Compound  Space group  System  Theory  Remark  Work function [eV]
NiAl5  -  (110) thin film, roughly 8 angstroms thick  LDA  -  4.63
Rb2LaOsO6  Fm-3m  (110) surface, 12.1 Å film  HSE06  -  3.67
Nb8Ru  -  (101) thin film, roughly 9 Å in thickness, a {310} face of the cubic parent, outermost niobium substituted with hafnium  HSE06  -  3.30
MnFePdNi  No. 156  (11-20) surface plane, thickness t = 5.1 Å  HSE06  doubtful  4.21
Sc3Se2S2  No. 12  (001) surface plane, thickness t = 6.4 Å  PBEsol  -  4.39
RhPt8Pd2  No. 12  (100) surface plane, thickness t = 13.6 Å  WC  -  5.05
TiTaC  No. 156  (11-20) surface plane, thickness t = 7.6 Å  r²SCAN  -  3.33
Pt2Pd3Zn2  -  (100) thin film, ≈13-Å-thick layer with the outermost Pd substituted by Au, indices in the ordered crystal's lattice basis  r²SCAN  -  4.96
NbW4  No. 12  (100) surface plane, thickness t = 19.4 Å  HSE06  -  4.40
Hf2ZrTiN4  P3m1  (11-20) surface, 6.2 Å film  r²SCAN  -  3.88
Sc3Ir2Cu  No. 123  (110) surface plane, thickness t = 8.9 Å  LDA  -  3.65
Ni8Sb  No. 139  (001) surface plane, thickness t = 5.4 Å  r²SCAN+rVV10  -  4.85
B27 TiSi  -  (110) surface plane, thickness t = 6.3 Å  vdW-DF-cx  -  3.89
W2RuNi2Si4  No. 156  (11-20) surface plane, thickness t = 3.9 Å  HISS  -  4.66
VCo3  -  (0001) thin film, ~14 Å thick, outermost Co replaced by Ni  PBEsol  -  5.30
Ni3Sb2As2  P21/c  (010) surface, 6.4 Å film  HSE06  -  4.83
SrNiAl2  No. 63  (001) surface plane, thickness t = 10.7 Å  PBEsol  -  3.82
AgCu  R-3m  (11-20) surface, 6.9 Å film  PBEsol  -  4.31
HfPtPd2  No. 139  (100) surface plane, thickness t = 5.9 Å  rev-vdW-DF2  -  4.57
TiCoAl  Cmcm  (001) surface, 4.0 Å film  HSE06  -  4.08
ZrSeTe  -  Bi dopant on a Se site in a sheet, substitution level 1/12  r²SCAN+D3(BJ)-ATM  doubtful  5.27
Sr2Cu3O5  Cmmm  (100) surface, 3.9 Å film  r²SCAN  -  4.27
Pd3PtGe2  No. 15  (001) surface plane, thickness t = 5.7 Å  PBEsol  doubtful: this method may have relaxed the cell to another structure than the given one  4.75
CaY2Te3  -  (010) film, about 9 Å thick, with Sr for the outermost Ca  rMS-RPBEl  -  2.37